Li2BiSbTe4 (P2/m, no. 10), Sn substituting for Sb, substituted fraction x = 1/4 by r²SCAN => a 7.532 angstrom, unit-cell edge length b 4.363 angstrom, c lattice constant 7.542 angstrom, ⟨d_NN⟩ (dopant site, 6-fold coordination) 3.112 angstrom, change in average atomic volume -0.399 %
YTl2BiS4 (P2/m), Pb substituting for Bi, 1 in 4 by r²SCAN => calculated max. energy gap near E_F 1.167 eV, calculated ε(lowest unoccupied) − ε(highest occupied) 0.000 eV
Li2Ba2ZrS5 (C2/m, no. 12), Pt substituting for Li, substituted fraction x = 1/6 by HSE06 (remark: doubtful) => calculated max. energy gap near E_F 1.002 eV
BaAg4As2 (P42/mnm), Se substituting for As, 1 in 8 by HSEsol => density of electronic states g(E) within roughly 0.4 eV on either side of the Fermi level 0.151 states/eV per atom
Sc3NiZn2 (P4/mmm, no. 123), (110)-oriented surface, film thickness 9.1 Å by HSE06 => WF 3.74 eV
Sc5GeS4 (I4/m), (110) surface, 11.7 Å film by r²SCAN => WF 2.59 eV
Mg6Sc6ZrTi2 (Fmmm, no. 69) by mBEEF (remark: doubtful: it includes the strain energy of another functional's geometry) => mixing energy relative to Mg2Sc2Zr and Mg2Sc2Ti in the I4/mmm structure 3.733 meV atom⁻¹
CaZn2Si2 (I4/mmm, no. 139) by r²SCAN => density of electronic states g(E) within roughly 0.4 eV on either side of the Fermi level 0.193 states/eV per atom